Simulation summary

| Compound | Case | Functional | Remark | Cluster binding energy per atom vs. separated adatoms on the surface (positive = bound) [eV] | Reaction energy for cluster(N) → cluster(N−1) + isolated adatom, all adsorbed [eV] | Cluster binding energy per atom with respect to atoms in vacuum (> 0 if bound) [eV] | Energy required to break up into separate 4- and 2-atom clusters on the surface [eV] | Energy required to break up into separate 3- and 3-atom clusters on the surface [eV] |
|---|---|---|---|---|---|---|---|---|
| a 6-atom In cluster on bare TiN(100) | lowest form found, unreacted with the surface | r2SCAN+rVV10 | this method missed its lab check; a larger cell may hold a lower, longer shape | 0.57 | 0.47 | 2.49 | 0.08 | 0.52 |